Task: estimate the rev-vdW-DF2 result for the dissociation of adsorbed CCHCHC(CH)CHC into adsorbed CCHCHC(C)CHC and H on Ru(0001) (remark: this method missed its lab check).
Answer: E_TS − E_IS, with the adsorbed reactant as initial state 0.34 eV

Q: What does RPBE//rev-vdW-DF2 give for the dissociation of adsorbed SiHBr into adsorbed SiBr and H on Mo(321) (remark: the path may rise further; only an estimate, as no saddle converged; the top lies below the separated reactants or products)?
A: The E_TS − E_IS, with the adsorbed reactant as initial state is 0.02 eV.